Calculated properties

At the r2SCAN level, an O atom (bonded to 1 In and 2 Ga; 2.29 Å from the defect) at an O vacancy (charge +2; the missing O was bonded to 2 In and 1 Ga; nearest metals Ga at 2.1 Å, In at 2.4 Å, In at 2.8 Å, Ga at 3.5 Å and In at 3.8 Å) in amorphous InGaZnO4 quenched at 270 K/ps (remark: not checked against measurements; a learned potential made the glass; includes a lasting rearrangement of the glass; without the cell's charged background, about 0.2 eV higher per unit of positive charge; with the core hole its sign may differ) shows an initial-state O 1s core-level binding energy shift relative to the O average in the defect-free film of 0.57 eV and a ΔEB(O 1s, initial state) with respect to the same site in the defect-free cell of 0.68 eV.